Q: What does r2SCAN give for In4MgCaS8 in R3m, rhombohedral?
A: The electron mass (in the ab plane) is 0.16 m_e and the electron mass (along c) is 0.15 m_e.

Task: estimate the r²SCAN+rVV10 result for K6SI2Cl2 in C2/m, monoclinic.
Answer: electron mass (at 8° from a) 0.51 m_e, electron mass (along b) 0.52 m_e and electron mass (at 8° from the normal to the ab plane) 0.60 m_e

Task: estimate the r²SCAN+U result for NpCoHgO6 in P-31c, trigonal.
Answer: electron mass (in the ab plane) 16 m_e and electron mass (along c) 50 m_e

Q: What does r2SCAN give for Nb2SrKO6F in Immm, orthorhombic?
A: The electron mass (along b) is 0.39 m_e and the electron mass (along a) is 0.39 m_e.

Task: estimate the r²SCAN+rVV10 result for In5CuSe4S4 in P-42m, tetragonal.
Answer: electron mass (in the ab plane) 0.15 m_e and electron mass (along c) 0.16 m_e

Q: What does r²SCAN+U give for Sr3CaV4O12 in Cm?
A: The electron mass (along a) is 0.80 m_e and the electron mass (normal to the ab plane) is 18 m_e.

Q: What does r2SCAN give for EuSeO3 in Pnma, orthorhombic?
A: The electron mass (along c) is 2.5 m_e, the electron mass (along b) is 3.1 m_e and the electron mass (along a) is 5.1 m_e.

Task: estimate the r2SCAN result for MoCuO4 in P-1, triclinic.
Answer: electron mass (at 25° from b) 2.6 m_e, electron mass (at 19° from a) 16 m_e and electron mass (at 6° from the normal to the ab plane) 33 m_e

Q: What does r2SCAN give for CsB3O5 in P2_12_12_1, orthorhombic?
A: The electron mass (along c) is 0.52 m_e, the electron mass (along b) is 0.56 m_e and the electron mass (along a) is 0.60 m_e.

Task: estimate the r²SCAN+rVV10 result for Sr2SiTe2S2 in P2_1/m, monoclinic.
Answer: electron mass (along c) 0.18 m_e, electron mass (normal to the bc plane) 0.92 m_e and electron mass (along b) 1.0 m_e

Q: What does r2SCAN give for Pr3Al4AmO12 in C2?
A: The electron mass (at 6° from a) is 4.4 m_e, the electron mass (along b) is 14 m_e and the electron mass (at 6° from the normal to the ab plane) is 24 m_e.

Q: What does r2SCAN give for GdOF in P4/nmm, tetragonal?
A: The electron mass (in the ab plane) is 6.1 m_e and the electron mass (along c) is 4.8 m_e.

Task: estimate the r²SCAN+rVV10 result for PbCa2SrBr8 in P2/m, monoclinic.
Answer: electron mass (along [101]) 0.36 m_e, electron mass (at 3° from [10−1]) 17 m_e and electron mass (along b) 21 m_e

Q: What does r2SCAN give for YSeO3Br in Pnma, orthorhombic?
A: The electron mass (along b) is 1.1 m_e, the electron mass (along c) is 13 m_e and the electron mass (along a) is 18 m_e.

Q: What does r2SCAN give for Na2Cm2Ti3O10 in I4/mmm, tetragonal?
A: The electron mass (in the ab plane) is 0.44 m_e.

Q: What does r2SCAN give for GaMnCuSe3 in Cm, monoclinic?
A: The electron mass (along b) is 0.15 m_e, the electron mass (at 8° from the normal to the ab plane) is 0.22 m_e and the electron mass (at 8° from a) is 0.29 m_e.